{"compound": "hexagonal La2O3", "system": "Ti-on-La substitution (Ti(La)), charge +2, spin 1/2, about Cs symmetry, nucleus: La with 7 O at 2.33 to 2.76 Å, 2.76 Å from the atom with the most spin, mean of 2 alike", "method": "DD-PBE0 on HSE06 geometries", "remark": "the isotropic part lacks core polarization", "¹³⁹La Fermi contact hyperfine coupling [MHz]": -12.3, "b(¹³⁹La) (A∥ = a_iso + 2b) [MHz]": -1.14}